Simulation summary

CsRbIn2As2O (space group Cm) by HSE06 hybrid DFT -> theoretical electronic band gap 1.62 eV
Np1 Si2 (space group C2/c), V$_{Si}^{×}$ defect, Si-rich limit, 24-atom supercell by DFT (PBEsol) -> energy of formation 1.05 eV
S10 Ta3 V1 (space group Pm) by r2SCAN+D3(BJ) -> m$_{e}$* 1.48 mₑ
In5 P3 Sb2 (space group C2) by r2SCAN meta-GGA -> a-axis lattice constant 13.73 angstrom, unit cell dimension b 6.163 angstrom, length of lattice vector c 9.713 angstrom
(100)-oriented B2 Ti2 W1 surface (space group P4/mbm), 6.0 Å slab by r2SCAN+D3(BJ)-ATM -> work function Φ 3.88 eV
(101)-oriented Cr1 Mn4 Nb5 surface (space group P4/mmm), 11.9 Å slab by r2SCAN meta-GGA -> magnetic moment per atom 0.50 μB per atom
Co2 Nb1 Ru4 Ta1 (space group Pmm2), Zr$_{Ta}$ defect, 1/4 substitution by BEEF-vdW -> near-Fermi-level density of states (DOS, window half-width ≈ 0.4 eV) 1.228 states/eV per atom
Mg1 Sn2 (space group P-62m), In$_{Mg}$ defect, 1/12 substitution by SG4 (remark: doubtful) -> substitutional energy 0.10 eV